{"compound": "delafossite GaCuO2", "space_group": "#166", "method": "perturbation theory (r2SCAN)", "electronic contribution to the dielectric constant as entered in AMSET": 5.5}
{"compound": "yttrium iridium germanide YIrGe", "space_group": "#62", "method": "r2SCAN+rVV10", "D_calc [g/cc]": 10.59, "decomposition energy ΔE_d (compound minus competing phases) [meV per atom]": -35, "E_coh per atom [eV/atom]": 6.35, "N(E_F) [per eV per atom]": 0.32}
{"compound": "InTe2", "space_group": "Cmcm", "system": "(001) surface", "method": "r2SCAN", "surface formation energy [J/m²]": 0.19}
{"compound": "Mn2Fe intermetallic", "space_group": "#139", "method": "r2SCAN", "E_form [eV/atom]": 0.05}
{"compound": "ErMoO4Br", "space_group": "P-1", "system": "(100) surface", "method": "r2SCAN", "surface formation energy [J/m²]": 0.41}
{"compound": "copper cadmium gallium telluride CuCd2GaTe4", "space_group": "#82", "system": "temperature: 300", "method": "r2SCAN+rVV10", "κ_L along the highest-κ direction at 300 K (r2SCAN, BTE) [W m⁻¹ K⁻¹]": 4.79, "lattice contribution to the thermal conductivity at 300 K (directional average, single isotope per element, r2SCAN + BTE) [W m⁻¹ K⁻¹]": 4.67, "τ_4ph⁻¹/τ_tot⁻¹ for heat-carrying modes (r2SCAN-BTE, T = 300 K) [%]": 20.4, "MFP below which phonons contribute 50% of κ_lat at 300 K (r²SCAN, BTE) [nm]": 156.8, "BTE-calculated LTC along the a axis at 300 K using r2SCAN [W m⁻¹ K⁻¹]": 4.79, "BTE-calculated b-direction phonon thermal conductivity κ_ph at 300 K in r2SCAN [W m⁻¹ K⁻¹]": 4.79}
{"compound": "AlAgSiTe4", "space_group": "#82", "method": "r2SCAN", "D_calc [g/cc]": 5.13, "decomposition energy ΔE_d (compound minus competing phases) [meV per atom]": 2, "E_coh per atom [eV/atom]": 3.18}
{"compound": "copper aluminum telluride CuAlTe2", "space_group": "#122", "method": "DD-RSH-CAM with spin-orbit coupling", "calculated E_gap [eV]": 2.37, "observed": "band gap = 2.06 eV"}
{"compound": "barium tin oxide BaSn2O3", "space_group": "#15", "method": "r2SCAN+rVV10", "net magnetic moment μ [μB per atom]": 0.00}
{"compound": "yttrium platinum germanide YPtGe", "space_group": "#62", "method": "r2SCAN", "bulk modulus K [GPa]": 131}
{"compound": "scandium iron silicide ScFe3Si2", "space_group": "#59", "method": "r2SCAN", "E_form [eV/atom]": -0.44}
{"compound": "strontium aluminum oxide SrAl2O4", "space_group": "#11", "method": "Boltzmann equation in r2SCAN", "relative coherence contribution to the lattice thermal conductivity at 300 K (BTE, r2SCAN) [%]": 3.35, "lattice thermal conductivity anisotropy ratio κ_max/κ_min at 300 K (BTE, r2SCAN)": 2.08, "smallest principal value of the lattice thermal conductivity tensor at 300 K calculated with the r²SCAN functional [W m⁻¹ K⁻¹]": 9.90, "mean fractional phonon linewidth at T = 300 K from r²SCAN Boltzmann transport calculations [%]": 1.15, "average lattice thermal conductivity at 300 K from the Boltzmann transport equation with r2SCAN [W m⁻¹ K⁻¹]": 14.88}
{"compound": "Sc2SiTe", "space_group": "R-3m", "method": "r2SCAN", "MFP below which phonons contribute 50% of κ_lat at 300 K (r²SCAN, BTE) [nm]": 34.3, "τ_4ph⁻¹/τ_tot⁻¹ for heat-carrying modes (r2SCAN-BTE, T = 300 K) [%]": 7.0, "relative increase in r²SCAN κ_lat at T = 300 K on removing phonon-isotope scattering [%]": 4.2}
{"compound": "Cu3K2Ge5O14", "space_group": "#2", "method": "Boltzmann equation in r2SCAN+U", "wave-like tunneling fraction of the lattice thermal conductivity at 300 K from the Boltzmann transport equation with r2SCAN+U [%]": 21.02, "r2SCAN+U BTE mode-averaged phonon linewidth normalized by frequency at 300 K [%]": 3.47}
{"compound": "beryllium tin phosphide BeSnP2", "space_group": "#122", "method": "Boltzmann equation in r2SCAN", "relative coherence contribution to the lattice thermal conductivity at 300 K (BTE, r2SCAN) [%]": 0.39, "lattice thermal conductivity anisotropy ratio κ_max/κ_min at 300 K (BTE, r2SCAN)": 1.12, "worst-direction phonon thermal conductivity k_ph at 300 K (Boltzmann transport, r2SCAN) [W m⁻¹ K⁻¹]": 33.05, "mean fractional phonon linewidth at T = 300 K from r²SCAN Boltzmann transport calculations [%]": 0.28, "r2SCAN direction-averaged lattice thermal conductivity κ_L at 300 K [W m⁻¹ K⁻¹]": 35.7}
{"compound": "stannite-type SnCdCu2S4", "method": "Boltzmann equation in the hybrid HSE06", "max-to-min anisotropy ratio of the phonon thermal conductivity at 300 K from HSE06 BTE calculations": 1.16, "HSE06 Boltzmann-transport lattice thermal conductivity κ_l along the poorest-conducting direction at 300 K [W m⁻¹ K⁻¹]": 5.80, "mean relative phonon linewidth at 300 K (HSE06) [%]": 2.4, "average lattice thermal conductivity at 300 K from the Boltzmann transport equation (HSE06) [W m⁻¹ K⁻¹]": 6.43}
{"compound": "KMn3O6", "space_group": "C2/c", "method": "r2SCAN+U", "MFP above which phonons contribute half of κ_L at 300 K from the Boltzmann transport equation with r²SCAN+U [nm]": 12.9, "relative weight of four-phonon processes in the scattering of heat-conducting phonons at 300 K (r2SCAN+U Boltzmann transport) [%]": 11.5}
{"compound": "manganese tin oxide MnSn2O6", "space_group": "#136", "system": "(110) facet", "method": "r2SCAN", "surface formation energy [J/m²]": 1.21}
{"compound": "titanium niobium carbide TiNb2C3", "space_group": "#12", "method": "r2SCAN+rVV10", "E_form [eV/atom]": -0.81}
{"compound": "SrIr2In2 intermetallic", "space_group": "#139", "method": "r2SCAN+rVV10", "net magnetic moment μ [μB per atom]": 0.00}
{"compound": "aluminum bismuth arsenide Al8BiAs7", "space_group": "#216", "method": "r2SCAN", "BTE-calculated LTC along the a axis at 300 K using r2SCAN [W m⁻¹ K⁻¹]": 37.71, "BTE-calculated b-direction phonon thermal conductivity κ_ph at 300 K in r2SCAN [W m⁻¹ K⁻¹]": 37.71, "r2SCAN BTE lattice thermal conductivity along c at 300 K [W m⁻¹ K⁻¹]": 37.71, "MFP below which phonons contribute 50% of κ_lat at 300 K (r²SCAN, BTE) [nm]": 202.3, "lattice contribution to the thermal conductivity at 300 K (directional average, single isotope per element, r2SCAN + BTE) [W m⁻¹ K⁻¹]": 37.71, "τ_4ph⁻¹/τ_tot⁻¹ for heat-carrying modes (r2SCAN-BTE, T = 300 K) [%]": 14.0}
{"compound": "ZnNa2SiO4", "space_group": "#7", "method": "AMSET without the carriers' screening of phonons (r2SCAN's bands fitted to HSE06's, with spin-orbit coupling)", "relative contribution of polar optical phonons to hole scattering in the pure crystal at 600 K [%]": 85, "ratio of the maximum p-type power factor along the best axis to the worst-axis power factor at the same carrier concentration (AMSET, 600 K)": 1.6, "maximum p-type power factor along the best axis at 600 K from AMSET [μW/(cm K²)]": 1.4, "σ (p = 10¹⁹ cm⁻³, 600 K, AMSET) [S/cm]": 0.00, "AMSET-calculated mobility at 600 K for a hole concentration of 10¹⁹ cm⁻³ [cm² V⁻¹ s⁻¹]": 0.0}
{"compound": "chalcopyrite MgGeAs2", "system": "temperature: 100", "method": "Boltzmann equation in r2SCAN", "average lattice thermal conductivity at 100 K from the Boltzmann transport equation with r2SCAN [W m⁻¹ K⁻¹]": 64.49, "worst-direction phonon thermal conductivity k_ph at 100 K (Boltzmann transport, r2SCAN) [W m⁻¹ K⁻¹]": 61.87, "lattice thermal conductivity anisotropy ratio κ_max/κ_min at 100 K (BTE, r2SCAN)": 1.13, "mean fractional phonon linewidth at T = 100 K from r²SCAN Boltzmann transport calculations [%]": 0.14, "relative coherence contribution to the lattice thermal conductivity at 100 K (BTE, r2SCAN) [%]": 0.31}
{"compound": "Na3Cd2Cl7", "space_group": "Cmc21", "method": "Boltzmann equation in r2SCAN", "mean fractional phonon linewidth at T = 300 K from r²SCAN Boltzmann transport calculations [%]": 12.49}